| Formula | Symmetry | Functional | Result |
|---|---|---|---|
| BaTiP2 | R-3m | PET-MAD-S 1.6 (machine-learned potential) | c44 62.81 GPa; isotropic Poisson ratio (VRH) 0.229; polycrystalline P-wave velocity 5.561 km/s; isotropic aggregate VS 3.297 km/s; θD from elastic constants 383.1 K |
| P4SbSc5 | R-3m | SevenNet-l3i5 (machine-learned potential) | c44 36.66 GPa; isotropic Poisson ratio (VRH) 0.340; polycrystalline P-wave velocity 5.817 km/s; isotropic aggregate VS 2.867 km/s; θD from elastic constants 353.5 K |
| Mg3Hg3Se5Te | P3m1 | PET-OMat-S+D3(BJ) (machine-learned potential) | c44 11.48 GPa; isotropic Poisson ratio (VRH) 0.371; polycrystalline P-wave velocity 3.289 km/s; isotropic aggregate VS 1.488 km/s; θD from elastic constants 163.4 K |
| BIn5P3Sb3 | P3m1 | GGA-PBEsol | c44 22.20 GPa; isotropic Poisson ratio (VRH) 0.293; Vickers hardness (empirical model) 4.127 GPa; polycrystalline P-wave velocity 4.186 km/s; isotropic aggregate VS 2.264 km/s; θD from elastic constants 250.5 K |